DFT results

At the r2SCAN-D4//ωB97X-D3(BJ) level, the gas-phase dissociative ionization e⁻ + GeMe2(NH2) → GeMe2⁺ + NH2 + 2 e⁻ (remark: not checked against measurements) shows a thermodynamic energy threshold E_thr at 0 K of 10.31 eV.